Computed values

| Crystal | Case | Theory | Remark | Result |
|---|---|---|---|---|
| HF adsorbed on fluorinated α-Al2O3(1-102), with 8.2 terminal F and 8.2 bridging F per nm² | coverage 0.82 per nm², intact | r²SCAN+rVV10 | partly dissociated, with a bond stretched by over 18%; the surface is metastable, as it has a lower form; a bond of the surface opens | slab deformation energy 1.11 eV; molecular deformation energy on adsorption 0.67 eV; interaction energy of the deformed adsorbate and surface -3.27 eV; E$_{c}$^nl contribution to E$_{ads}$ -0.07 eV; ΔZPE of adsorption 0.06 eV; maximum adsorbate vibrational wavenumber (harmonic approximation) 1571 cm^-1 |
| Al(NMe2)3 adsorbed on amorphous HfO2 with 6.7 OH per nm² | coverage 0.84 × 10¹⁴ cm⁻², molecular state | r²SCAN+rVV10 | one small patch, and a learned potential made the glass; at best metastable, as a reacted form is lower in r2SCAN+rVV10 | slab deformation energy 1.36 eV; molecular deformation energy on adsorption 1.58 eV; interaction energy of the deformed adsorbate and surface -5.47 eV; E$_{c}$^nl contribution to E$_{ads}$ -0.79 eV |
| RuO4 adsorbed on amorphous SiO2 with 2.1 OSiMe3 and 2.1 OH per nm² | coverage 0.69 per nm², intact | r²SCAN+rVV10 | distant slab atoms move, so it may depend on the cell's size; one small patch, and a learned potential made the glass; the surface is metastable, as it has a lower form; at best metastable, as a reacted form is lower in r2SCAN+rVV10 | slab deformation energy 0.04 eV; molecular deformation energy on adsorption 0.00 eV; interaction energy of the deformed adsorbate and surface -0.62 eV; E$_{c}$^nl contribution to E$_{ads}$ -0.32 eV; ΔZPE of adsorption 0.02 eV; maximum adsorbate vibrational wavenumber (harmonic approximation) 981 cm^-1 |
| EtCOOH adsorbed on bare Si(100), with buckled dimers (p(2×2)) | coverage 0.85 × 10¹⁴ cm⁻², molecular state | r²SCAN+rVV10 | - | slab deformation energy 0.33 eV; molecular deformation energy on adsorption 2.79 eV; interaction energy of the deformed adsorbate and surface -4.79 eV; E$_{c}$^nl contribution to E$_{ads}$ -0.27 eV |